diffusion of Cu through the fcc Au lattice was studied in DFT-PBEsol (remark: the same calculation in r2SCAN missed its lab check), where its activation energy including any defect formation equals 1.25 eV.
Co diffusion along the (11-21)[1-100] symmetric tilt grain boundary in hcp Ru was studied in DFT-PBEsol (remark: the same calculation in r2SCAN missed its lab check), where its activation energy including any defect formation (along [1-100]) equals 3.68 eV, its activation energy including any defect formation (along [11-2-6]) equals 3.68 eV, its activation energy in the easiest direction minus the bulk's equals -1.52 eV and its activation energy in the easiest direction minus the bulk's, plus the segregation energy equals -1.76 eV.
Within RPBE+D4, Th diffusion along the coincidence interface of Ir(111) with two sheets of graphene (matched at 13:16 surface cells, rotated by 13.9°, graphene strained by -0.5% and -0.5%) (remark: the same calculation in r2SCAN missed its lab check; an idealized interface; its electronic state is unsure; its dispersion energy is unsure) is found to have an activation energy including any defect formation (along [-101]) of 4.00 eV, an activation energy including any defect formation (along [1-21]) of 4.00 eV, an activation energy in the easiest direction minus the bulk's of -0.07 eV and an activation energy in the easiest direction minus the bulk's, plus the segregation energy of -4.68 eV.
Within RPBE, diffusion of fluorine along the Σ3 (111)[1-10] symmetrical tilt grain boundary in face-centered cubic rhodium (remark: the same calculation in r2SCAN missed its lab check) is found to have an activation energy including any defect formation (along [1-10]) of 2.17 eV, an activation energy including any defect formation (along [11-2]) of 2.17 eV, an activation energy in the easiest direction minus the bulk's of -0.15 eV and an activation energy in the easiest direction minus the bulk's, plus the segregation energy of -0.30 eV.
Within DFT-PBEsol, interfacial diffusion of Hf along the Ti-terminated Rh(111)–TiN(111) coincidence boundary (matched at 16:13 surface cells, rotated by 13.9°, TiN strained by -0.4% and -0.4%) (remark: the same calculation in r2SCAN missed its lab check; an idealized interface; metastable, as the host can rebuild around the defect) is found to have an activation energy including any defect formation (along [-101]) of 3.47 eV, an activation energy including any defect formation (along [1-21]) of 3.47 eV, an activation energy in the easiest direction minus the bulk's of -0.40 eV and an activation energy in the easiest direction minus the bulk's, plus the segregation energy of -0.40 eV.
Within RPBE, carbon interfacial diffusion at the coincidence-lattice interface of Rh(111) against Ti(0001) (matched at 16:13 surface cells, rotated by 13.9°, Ti strained by 1.6% and 1.6%) (remark: the same calculation in r2SCAN missed its lab check; an idealized interface; metastable, as the host can rebuild around the defect; the defect probably lies lower away from the interface) is found to have an activation energy including any defect formation (along [-101]) of 0.74 eV, an activation energy including any defect formation (along [1-21]) of 0.74 eV, an activation energy in the easiest direction minus the bulk's of -0.80 eV and an activation energy in the easiest direction minus the bulk's, plus the segregation energy of -1.24 eV.
Cu diffusion along the Σ5 (001) twist GB in fcc Ir was studied in DFT-r2SCAN (remark: this method missed its lab check), where its activation energy including any defect formation (along [310]) equals 2.41 eV, its activation energy including any defect formation (along [-130]) equals 2.43 eV, its activation energy in the easiest direction minus the bulk's equals -1.61 eV and its activation energy in the easiest direction minus the bulk's, plus the segregation energy equals -1.87 eV.
Within DFT-PBEsol, Cl transport along the coincidence interface of Mo(110) with TaN(0001) of WC type, N-terminated (matched at 15:14 surface cells, rotated by 0.4°, TaN strained by 1.4% and -0.7%) (remark: the same calculation in r2SCAN missed its lab check; an idealized interface) is found to have an activation energy including any defect formation (along [-111]) of 3.64 eV, an activation energy including any defect formation (along [1-12]) of 2.79 eV, an activation energy in the easiest direction minus the bulk's of -0.38 eV and an activation energy in the easiest direction minus the bulk's, plus the segregation energy of -1.38 eV.
Within RPBE, Si diffusion along the Σ19 (116)[1-10] symmetric tilt grain boundary in bcc Mo (remark: the same calculation in r2SCAN missed its lab check; may depend on the cell's width) is found to have an activation energy including any defect formation (along [33-1]) of 3.64 eV, an activation energy in the easiest direction minus the bulk's of -2.40 eV and an activation energy in the easiest direction minus the bulk's, plus the segregation energy of -3.88 eV.
Co diffusion along the coherent interface of Cu(111) with two sheets of h-BN (matched at 1:1 surface cells, rotated by 0°, BN strained by 0.7% and 0.7%) was studied in rev-vdW-DF2 (remark: the same calculation in r2SCAN missed its lab check; an idealized interface), where its activation energy including any defect formation (along [-101]) equals 1.55 eV, its activation energy including any defect formation (along [1-21]) equals 1.55 eV, its activation energy in the easiest direction minus the bulk's equals -0.56 eV and its activation energy in the easiest direction minus the bulk's, plus the segregation energy equals -0.52 eV.
Li diffusion along the coincidence interface of Rh(111) with Al-terminated α-Al2O3(0001) (matched at 3:1 surface cells, rotated by 30°, Al2O3 strained by -2.2% and -2.2%) was studied in RPBE (remark: the same calculation in r2SCAN missed its lab check; an idealized interface; the cell's two interfaces act on each other across the thin layer), where its activation energy including any defect formation (along [-101]) equals 1.08 eV, its activation energy including any defect formation (along [1-21]) equals 1.08 eV, its activation energy in the easiest direction minus the bulk's equals -2.15 eV and its activation energy in the easiest direction minus the bulk's, plus the segregation energy equals -2.96 eV.
Within DFT-PBEsol, Cu diffusion along the coincidence interface of Ru(0001) with Si-terminated 3C-SiC(111) (matched at 4:3 surface cells, rotated by 30°, SiC strained by 1.4% and 1.4%) (remark: the same calculation in r2SCAN missed its lab check; an idealized interface; metastable, as the host can rebuild around the defect) is found to have an activation energy including any defect formation (along [2-1-10]) of 3.47 eV, an activation energy including any defect formation (along [01-10]) of 3.47 eV, an activation energy in the easiest direction minus the bulk's of -1.55 eV and an activation energy in the easiest direction minus the bulk's, plus the segregation energy of -2.33 eV.
carbon interfacial diffusion at the coincidence-lattice interface of Cu(111) against Ru(0001) (matched at 13:12 surface cells, rotated by 16.1°, Ru strained by -2.7% and -2.7%) was studied in DFT-PBEsol (remark: the same calculation in r2SCAN missed its lab check; an idealized interface; metastable, as the host can rebuild around the defect), where its activation energy including any defect formation (along [-101]) equals 1.08 eV, its activation energy including any defect formation (along [1-21]) equals 1.08 eV, its activation energy in the easiest direction minus the bulk's equals -0.12 eV and its activation energy in the easiest direction minus the bulk's, plus the segregation energy equals -2.10 eV.
Within DFT-r2SCAN, GB diffusion of Cl in the Σ5 (210)[001] symmetric tilt GB of fcc Cu (remark: this method missed its lab check) is found to have an activation energy including any defect formation (along [001]) of 1.00 eV and an activation energy including any defect formation (along [1-20]) of 1.34 eV.
Within RPBE, bulk diffusion of Cl in W (remark: the same calculation in r2SCAN missed its lab check) is found to have an activation energy including any defect formation of 3.87 eV.
Within RPBE, Sb diffusion along the coincidence interface of Ru(0001) with Ti-terminated TiN(111) (matched at 16:13 surface cells, rotated by 13.9°, TiN strained by 0.3% and 0.3%) (remark: the same calculation in r2SCAN missed its lab check; an idealized interface) is found to have an activation energy including any defect formation (along [2-1-10]) of 3.48 eV, an activation energy including any defect formation (along [01-10]) of 3.48 eV, an activation energy in the easiest direction minus the bulk's of -0.92 eV and an activation energy in the easiest direction minus the bulk's, plus the segregation energy of -1.75 eV.
Within RPBE, interfacial diffusion of Ge along the N-terminated Cu(111)–TiN(111) coincidence boundary (matched at 4:3 surface cells, rotated by 30°, TiN strained by -2.4% and -2.4%) (remark: the same calculation in r2SCAN missed its lab check; an idealized interface) is found to have an activation energy including any defect formation (along [-101]) of 0.82 eV, an activation energy including any defect formation (along [1-21]) of 0.82 eV, an activation energy in the easiest direction minus the bulk's of -0.69 eV and an activation energy in the easiest direction minus the bulk's, plus the segregation energy of -0.69 eV.
Zr diffusion along the coincidence interface of Mo(001) with TiN(001) (matched at 8:9 surface cells, rotated by 45°, TiN strained by -0.7% and -0.7%) was studied in DFT-PBEsol (remark: the same calculation in r2SCAN missed its lab check; an idealized interface), where its activation energy including any defect formation (along [010]) equals 3.27 eV, its activation energy including any defect formation (along [-100]) equals 3.27 eV, its activation energy in the easiest direction minus the bulk's equals -0.91 eV and its activation energy in the easiest direction minus the bulk's, plus the segregation energy equals -2.38 eV.
N diffusion along the Σ3 (112)[1-10] symmetric tilt grain boundary in bcc Ta was studied in DFT-PBEsol (remark: the same calculation in r2SCAN missed its lab check), where its activation energy including any defect formation (along [1-10]) equals 2.06 eV, its activation energy including any defect formation (along [11-1]) equals 2.04 eV, its activation energy in the easiest direction minus the bulk's equals 0.49 eV and its activation energy in the easiest direction minus the bulk's, plus the segregation energy equals 0.07 eV.
Within DFT-r2SCAN, B diffusion along the coincidence interface of Ir(111) with Si-terminated 3C-SiC(111) (matched at 4:3 surface cells, rotated by 30°, SiC strained by 1.9% and 1.9%) (remark: this method missed its lab check; an idealized interface) is found to have an activation energy including any defect formation (along [-101]) of 2.16 eV, an activation energy including any defect formation (along [1-21]) of 2.16 eV, an activation energy in the easiest direction minus the bulk's of -0.24 eV and an activation energy in the easiest direction minus the bulk's, plus the segregation energy of -1.44 eV.
N diffusion in bulk fcc Ag was studied in DFT-PBEsol (remark: the same calculation in r2SCAN missed its lab check), where its activation energy including any defect formation equals 0.66 eV.
Th diffusion along the coherent interface of Ir(111) with Ru(0001) (matched at 1:1 surface cells, rotated by 0°, Ru strained by 0.5% and 0.5%) was studied in DFT-PBEsol (remark: the same calculation in r2SCAN missed its lab check; an idealized interface), where its activation energy including any defect formation (along [-101]) equals 3.45 eV, its activation energy including any defect formation (along [1-21]) equals 3.45 eV, its activation energy in the easiest direction minus the bulk's equals 0.07 eV and its activation energy in the easiest direction minus the bulk's, plus the segregation energy equals 0.04 eV.
diffusion of zirconium along the Σ3 (111)[1-10] symmetrical tilt grain boundary in face-centered cubic aluminum was studied in RPBE (remark: the same calculation in r2SCAN missed its lab check), where its activation energy including any defect formation (along [1-10]) equals 1.77 eV, its activation energy including any defect formation (along [11-2]) equals 1.77 eV, its activation energy in the easiest direction minus the bulk's equals 0.00 eV and its activation energy in the easiest direction minus the bulk's, plus the segregation energy equals -0.23 eV.
Within DFT-PBEsol, O diffusion along the Ir(111)/Al-terminated α-Al2O3(0001) coincidence interface (matched at 3:1 surface cells, rotated by 30°, Al2O3 strained by -1.1% and -1.1%) (remark: the same calculation in r2SCAN missed its lab check; an idealized interface; the cell's two interfaces act on each other across the thin layer) is found to have an activation energy including any defect formation (along [-101]) of 1.12 eV, an activation energy including any defect formation (along [1-21]) of 1.12 eV, an activation energy in the easiest direction minus the bulk's of -1.53 eV and an activation energy in the easiest direction minus the bulk's, plus the segregation energy of -3.39 eV.